LDA gives a coherent, periodic (111) multilayer of perovskite-phase SrTiO3 and LaScO3 (3 and 1 cation planes in turn, stress-free) (remark: not checked against measurements) an energy with respect to 0.75 SrTiO3 + 0.25 LaScO3 in their perovskite phases of 23.2 meV per formula unit.